DFT results

compound & system & theory & core-level Si 2p3/2 binding energy (from the vacuum level of the adsorbate-free surface, calibrated to one measured line) [eV] & core-level Si 2p3/2 binding-energy shift (relative to the substrate's own line) [eV] & initial-state part of the Si 2p3/2 shift (relative to the substrate's own line) [eV] & final-state (screening) part of the Si 2p3/2 shift (relative to the substrate's own line) [eV] \\
\hline
bare Si(100) in the p(2×2) buckled-dimer reconstruction & surface Si atom (bonded to 3 Si, and to C of the adsorbate; 0.3 Å below the adsorbate-free surface's top heavy atom; one of 2 alike) beside intact adsorbed C2H4, adsorbed at an areal density of 0.85/nm² & r2SCAN ΔSCF on r2SCAN+rVV10 geometries & 104.02 & -0.22 & -0.37 & 0.15 \\